Mn11Ge8 (space group #62) by r2SCAN meta-GGA => largest atomic moment 3.58 μB, magnetisation 1.42 T, size of the spin polarisation at Fermi level 11 %, lead of parallel spins over the best other order 17 meV per magnetic atom; vs observed: saturation moment per atom = 0.029 μB (Mn11Cr8 type, ferromagnetic state above 150 K)